Simulation summary

Compound & Space group & Case & Method & Remark & Result & measured \\
\hline
D019 Mn3Ge & - & - & r²SCAN & - & net magnetic moment 2.6 μB/atom & Mn3Ge (D0_22, I4/mmm): saturation moment per atom 0.23 μB (298 K, composition Mn3.4Ge) \\
MgHg2O3 & No. 71 & - & WC & doubtful: it relaxed to a cell whose proportions differ from the given one's by over 8% & formation energy -1.2 eV/atom & - \\
CsHgInBr6 & P312 & - & GGA-PBEsol & - & calculated smallest direct gap 2.276 eV & - \\
Ca4Po3Te & Pm-3m & +2.4% biaxial strain in the (001) plane & r²SCAN & - & calculated band gap 1.9 eV & - \\
Ba2AuCu2 & No. 166 & - & PET-MAD-S 1.6 (machine-learned potential) & - & shear modulus (Hill average) 6.95 GPa; Young's modulus (Hill average) 18.84 GPa; elastic constant C11 59.59 GPa; elastic constant C12 44.28 GPa; elastic constant C13 0.48 GPa; elastic constant C33 25.49 GPa & - \\
SrZn2InGa & I4mm & - & rev-vdW-DF2 & - & density of states within about 0.2 eV of the Fermi level 0.348 states/eV per atom & - \\
Pt7Sn & No. 225 & - & PET-MAD-S 1.6 (machine-learned potential) & - & lowest optical phonon at the zone centre (negative if imaginary) 44.68 cm⁻¹ & - \\
ordered Ga0.6Al0.4N & No. 119 & at a pressure of 2 GPa & r²SCAN & - & lattice constant a 3.139 Å; lattice constant c 22.14 Å; density 5.072 g/cm³; mean distance to the nearest neighbour 1.914 Å; shortest distance from Ga to its first shell of neighbours 1.938 Å; longest distance from Ga to its first shell of neighbours 1.945 Å & - \\
MgZnPt2O6 & No. 146 & - & optB86b-vdW & - & formation energy -1.3 eV/atom & - \\
Lu2Ti2O7 & C2/m & -3% uniaxial strain along [001] & GGA-PBEsol & - & volume 14 Å³/atom & - \\
Pb3ZnSeTe3 & Cm & - & r²SCAN & - & volume 33 Å³/atom & - \\
Rb2SiGeH6 & No. 6 & - & GGA-PBEsol & - & lowest optical phonon at the zone centre (negative if imaginary) 47.86 cm⁻¹; mean electronic relative permittivity 3.902; long-wavelength refractive index (mean over directions) 1.975 & - \\